Compound & Theory & Remark & Static dielectric constant & Electronic dielectric constant \\
\hline
amorphous form of Si2N2O & r2SCAN on r2SCAN+rVV10 cells & a learned potential made the glass & 6.30 & 3.30 \\